Calculated properties

- Zr4BC [Imma, no. 74]: r2SCAN meta-GGA bulk modulus 116 GPa
- Li2Pt2B [P4/mbm]: r2SCAN meta-GGA atomic volume 13.6 Å^3/atom
- NbTiN2 [R-3m, no. 166], (10-14) face: GGA-PBEsol vacuum work function 3.09 eV
- Sr4ZrGe3O12 [Im-3m]: r2SCAN meta-GGA G-modulus 124 GPa, tensile modulus 304 GPa
- In3Al11O18 [R32]: r2SCAN+rVV10 bulk modulus 129 GPa
- GaAlAs2 [Pna21]: HSE06 hybrid DFT formation energy -0.52 eV atom⁻¹
- BaPb9W10O40 [I-4], (103) surface: r2SCAN meta-GGA surface energy 0.48 J m⁻²
- Ir7Ta [P-6m2, no. 187]: r2SCAN meta-GGA formation energy -0.31 eV atom⁻¹
- MgBAsO5 [P21/c, no. 14], neutral missing O atom: r2SCAN meta-GGA change in total supercell magnetisation on introducing a vacancy 0.00 μB
- Zr3Si2C2 [P-3m1], (0001) surface: GGA-PBEsol surface energy 1.72 J m⁻²
- Cr2C3N6 [R-3c, no. 167]: r2SCAN meta-GGA G-modulus 48 GPa, tensile modulus 125 GPa
- MgPTe3 [R-3, no. 148]: r2SCAN+rVV10 atomic volume 30.0 Å^3/atom